Calculated properties

| crystal | functional | result |
|---|---|---|
| F\|Si2Ge2\|H at −1.7% strain with 15×10¹² electrons per cm² | LDA (rigid bands) | Stark shift of the gap -112 meV |
| CH3\|Ge2\|H with 11×10¹² holes per cm² | LDA (rigid bands) | Stark shift of the gap 2 meV; gate voltage -0.244 V; capacitance-equivalent thickness 1.67 nm |